{"compound": "α-cristobalite SiO₂(101) terminated by 4.9 non-geminal single silanol groups per nm²", "system": "reaction O-Sn(NMe2)3* + H2O → O-Sn(NMe2)2(OH)* + HNMe2 (co-reactant's ligand exchange; following O-H* + Sn(NMe2)4 → O-Sn(NMe2)3* + HNMe2; the grafted Sn is bonded to one O of the surface), lateral cell area of 1.63 nm²", "method": "r²SCAN+rVV10", "d(Sn–O) at the TS (bond formed) [angstrom]": 2.49, "d(H–O) at the TS (bond formed) [angstrom]": 1.53, "d(H–N) at the TS (bond formed) [angstrom]": 1.30, "transition-state interatomic distance of the O–H bond broken in the reaction, smaller of two values [angstrom]": 1.02, "TS bond length of the longer of the two O–H bonds that are cleaved [angstrom]": 1.18, "TS bond length of the Sn–N bond that is cleaved [angstrom]": 2.12}